DFT results

When Ag₃LaO₄ (Pm3̄n, no. 223) is calculated with HSE12s, the volume is 14 Å³ per atom.
When C₁₈H₁₂N₄ (P1̄, no. 2) (2 GPa) is calculated with r²SCAN+D3(BJ)-ATM, the hole mass (harmonic mean over directions) is 0.554 m_e.
We ran r2SCAN on Ru₅PdGe₃ (Amm2, no. 38) and found that its energy of formation is 0.0 eV per atom.
We ran PBEsol on Fe₃RuTa₄ (P4/mmm, no. 123) and found that its elastic constant C13 is 200.8 GPa, its elastic constant C33 is 342.8 GPa, its elastic constant C44 is 76.93 GPa, its largest spin moment on one atom is 1.278 μB, its Poisson's ratio (Hill average) is 0.363 and its longitudinal speed of sound in a polycrystal is 4.898 km/s.
We ran PBEsol on IrFeSc₄ (P4/mmm, no. 123) and found that its calculated band gap is 0.0 eV.
We ran PBEsol on ordered Sc₂P₀.₅As₀.₅Bi (Cmmm, no. 65) (62% unlike-species pairs, P2/m ordering) and found that its energy relative to the P2/m order with 46% unlike pairs is 119.2 meV/atom.
When BaCaMnO4 (I4mm) is calculated with vdW-DF, the largest spin moment on one atom is 2.549 μB.
We ran SevenNet-l3i5 (machine-learned potential) on VSiP (P4/nmm) (on the lattice of TaSiP) and found that its bulk modulus is 146 GPa.